DFT results

RPA@r²SCAN predicts that As2Ca2GePd4Si (Amm2, orthorhombic) has a mixing energy relative to CaPd2SiAs and CaPd2GeAs in the I4mm structure of -2.534 meV/atom.